[DFT-r2SCAN] CaAs₂ (No. 63): volume = 22.5 Å³ per atom
[BEEF-vdW] ScTaO₄ (No. 12): volume = 14.1 Å³ per atom
[DFT-PBEsol] LaHf₃ (No. 65): energy of formation = 0.25 eV per atom
[r2SCAN+D3(BJ)] CoAsO₄ (No. 12), -1.2% biaxial strain in the (100) plane (remark: without LO-TO splitting): top optical phonon = 706 cm⁻¹
[GFN1-xTB (tight binding)] ordered In₀.₅Ga₀.₅P (No. 156): volume = 24.1 Å³ per atom
[DFT-PBEsol] Ga4AlAs3N2 (C2), at 12 GPa: lowest optical phonon at the zone centre (negative if imaginary) = 97.16 cm⁻¹
[DFT-HSE06] KNa₃SiCN₄ (No. 8) (remark: doubtful): hole mass (harmonic mean over directions) = 3.097 m_e
[HISS] YNbO₄ (No. 13), +1.2% uniaxial strain along [100] (remark: without LO-TO splitting): top optical phonon = 843 cm⁻¹ [measured: unstrained YNbO4 (M fergusonite (monoclinic), C2/c): highest zone-centre phonon = 832 cm⁻¹ (Raman-active modes only, Raman spectroscopy)]